Within HSE06+BSE, Tl2ZnF4 (I4/mmm) (-2% biaxial strain in the (001) plane) is found to have a reflectivity at 589 nm of 12.22 % and a refractive index n (λ = 589 nm) of 2.075.